First-principles data

Within r²SCAN+rVV10, orthorhombic TlPm<sub>4</sub>Te<sub>3</sub> in Cmmm is found to have a volume of 31.4 Å³ per atom. monoclinic Na<sub>15</sub>CuPt<sub>8</sub>H<sub>16</sub>F<sub>64</sub> in C2 was studied in r²SCAN, where its volume equals 11.3 Å³ per atom.